Simulation summary

CdHgSe4Zn2 (space group No. 6) | PBEsol+D3 (remark: doubtful: it includes the strain energy of another functional's geometry) | energy of formation -0.47 eV/atom